[r2SCAN] Li4GeS4 in Pnma: C44 = 19.3 GPa, C55 = 19.2 GPa, C66 = 11.9 GPa